Task: estimate the LAK on r2SCAN geometries result for a Ga atom (bonded to 4 O; 3.15 Å from the defect) at interstitial H (charge -1; as H on metal; nearest metals Ga at 1.5 Å, Zn at 2.1 Å, Ga at 2.7 Å, Zn at 2.9 Å and Ga at 3.1 Å) in amorphous Ga-Zn-O with Ga:Zn = 1:1 (remark: such values missed their lab check; a learned potential made the glass; usually not the lowest form at this charge).
Answer: ⁷¹Ga quadrupolar coupling constant C_Q -11.0 MHz

Task: estimate the HSE06 on r2SCAN geometries result for a Ga atom (bonded to 5 O; 2.57 Å from the defect) at interstitial H (charge +1; as a hydroxyl; nearest metals Ga at 2.4 Å, Ga at 2.6 Å, Ga at 2.8 Å, In at 3.1 Å and Zn at 3.1 Å) in amorphous In-Ga-Zn oxide (In:Ga:Zn = 2:1:1) (remark: such values missed their lab check; a learned potential made the glass).
Answer: ⁷¹Ga quadrupolar coupling constant C_Q 9.1 MHz

Q: What does HSE06 on r2SCAN geometries give for a Ga atom (bonded to 4 O; 3.83 Å from the defect) at an O vacancy holding one H (charge -1; as H on metal; the missing O was bonded to 1 Ga and 2 Zn; nearest metals Zn at 1.2 Å, Zn at 1.8 Å, Ga at 1.9 Å, Zn at 3.3 Å and Ga at 3.8 Å) in amorphous InGaZnO4 of low density (5.53 g/cm³) (remark: such values missed their lab check; a learned potential made the glass; it may ionize in a larger cell; metals trap two of the electrons, and in HSE06 such forms are almost never as stable as charge +1)?
A: The ⁷¹Ga quadrupolar coupling constant C_Q is -11.0 MHz.

Q: What does LAK on r2SCAN geometries give for a Ga atom (bonded to 4 O; 3.81 Å from the defect) at an O vacancy holding one H (charge -1; as H on metal; the missing O was bonded to 1 Ga and 3 Zn; nearest metals Zn at 1.8 Å, Zn at 1.9 Å, Ga at 2.3 Å, Zn at 2.4 Å and Zn at 3.3 Å) in amorphous Ga-Zn-O with Ga:Zn = 1:2 (remark: such values missed their lab check; a learned potential made the glass; metals trap two of the electrons, and in HSE06 such forms are almost never as stable as charge +1; includes a lasting rearrangement of the glass; the sign means little, as η is near 1)?
A: The ⁷¹Ga quadrupolar coupling constant C_Q is -11.0 MHz.

Q: What does r2SCAN give for a Ga atom (bonded to 4 O; 3.93 Å from the defect) at interstitial H (charge -1; as H on metal; nearest metals Ga at 1.8 Å, In at 2.0 Å, In at 2.1 Å, Ga at 3.0 Å and Ga at 3.6 Å) in amorphous In-Ga-O with In:Ga = 1:2 (remark: such values missed their lab check; a learned potential made the glass; usually not the lowest form at this charge)?
A: The ⁷¹Ga quadrupolar coupling constant C_Q is 22.3 MHz and the asymmetry ηQ of the quadrupole coupling tensor is 0.40.

Q: What does LAK on r2SCAN geometries give for a Ga atom (with a share of the trapped electrons; neighbours O at 1.87, 1.89 and 1.92 Å; nearest metal Ga at 2.46 Å; 1.53 Å from the defect) at an O vacancy (charge 0; the missing O was bonded to 3 Ga; nearest metals Ga at 1.4 Å, Ga at 1.5 Å, Ga at 2.8 Å, Ga at 3.2 Å and Ga at 3.3 Å) in amorphous form of Ga₂O₃ (remark: such values missed their lab check; a learned potential made the glass)?
A: The ⁷¹Ga quadrupolar coupling constant C_Q is 16.5 MHz and the asymmetry ηQ of the quadrupole coupling tensor is 0.76.

Task: estimate the LAK on r2SCAN geometries result for a Ga atom (bonded to 4 O; 3.63 Å from the defect) at interstitial H (charge -1; as H on metal; nearest metals Ga at 1.8 Å, In at 1.9 Å, Ga at 2.2 Å, Ga at 3.2 Å and Ga at 3.3 Å) in a-InGaZnO (In:Ga:Zn = 1:4:1) (remark: such values missed their lab check; a learned potential made the glass; usually not the lowest form at this charge; includes a lasting rearrangement of the glass).
Answer: ⁷¹Ga quadrupolar coupling constant C_Q 14.4 MHz

Q: What does r2SCAN give for a Ga atom (bonded to 4 O; 2.83 Å from the defect) at interstitial H (charge +1; as a hydroxyl; nearest metals Ga at 2.4 Å, In at 2.6 Å, Ga at 2.8 Å, Ga at 2.9 Å and In at 3.0 Å) in amorphous In-Ga-O with In:Ga = 2:1 (remark: such values missed their lab check; a learned potential made the glass)?
A: The ⁷¹Ga quadrupolar coupling constant C_Q is -15.7 MHz and the asymmetry ηQ of the quadrupole coupling tensor is 0.51.

Q: What does LAK on r2SCAN geometries give for a Ga atom (bonded to 5 O at 1.87 to 2.21 Å) in amorphous In-Ga-Zn oxide (In:Ga:Zn = 3:2:1) (defect-free, quenched sample 4) (remark: such values missed their lab check; a learned potential made the glass)?
A: The ⁷¹Ga quadrupolar coupling constant C_Q is 17.4 MHz.

Task: estimate the r2SCAN result for a Ga atom (bonded to 4 O; 3.60 Å from the defect) at an O vacancy holding one H (charge +1; as H on metal; the missing O was bonded to 1 In and 2 Ga; nearest metals Ga at 1.6 Å, Ga at 2.8 Å, In at 2.8 Å, In at 2.9 Å and Zn at 3.2 Å) in amorphous In-Ga-Zn oxide (In:Ga:Zn = 1:2:1) (remark: such values missed their lab check; a learned potential made the glass).
Answer: ⁷¹Ga quadrupolar coupling constant C_Q 31.8 MHz and asymmetry ηQ of the quadrupole coupling tensor 0.56

Q: What does HSE06 on r2SCAN geometries give for a Ga atom (bonded to 5 O; to 6 O without the defect; 3.91 Å from the defect) at interstitial H (charge +1; as a hydroxyl; nearest metals Ga at 2.5 Å, Ga at 2.5 Å, Ga at 3.3 Å, Zn at 3.4 Å and Ga at 3.5 Å) in amorphous In-Ga-Zn oxide (In:Ga:Zn = 1:3:2) (remark: such values missed their lab check; a learned potential made the glass)?
A: The ⁷¹Ga quadrupolar coupling constant C_Q is 13.1 MHz.

Q: What does r2SCAN give for a Ga atom (bonded to 4 O; 2.76 Å from the defect) at interstitial H (charge +1; as a hydroxyl; nearest metals Ga at 2.6 Å, Ga at 2.6 Å, In at 2.7 Å, Zn at 2.8 Å and Ga at 2.8 Å) in a-InGaZnO (In:Ga:Zn = 2:3:1) (remark: such values missed their lab check; a learned potential made the glass; includes a lasting rearrangement of the glass)?
A: The ⁷¹Ga quadrupolar coupling constant C_Q is 18.6 MHz and the asymmetry ηQ of the quadrupole coupling tensor is 0.76.